Computed values

r²SCAN+SOC predicts that a neutral vacant S site (site 3 of 3) in Sn₃TiS₄Te₄ (Cm) (24-atom supercell, referenced to the pure elements) (remark: doubtful: it includes the strain energy of another functional's geometry) has a defect formation energy of 0.7 eV.

HSE06 hybrid DFT gives a N dopant on a P site in cadmium tin diphosphide chalcopyrite (1-in-16 replacement) a unit cell dimension a of 5.888 Å, a cell length c of 11.41 Å, a mean dopant–neighbour distance over the 4 closest atoms of 2.241 Å and a volumetric strain based on volume per atom of -3.041 %.

PET-OMAD-S (machine-learned potential) predicts that Pd₂PtLi (Cmmm) has a B_0 of 165 GPa.

AM05 gives TaCaNO₂ (Pmc2₁) a volume of 13 Å^3/atom.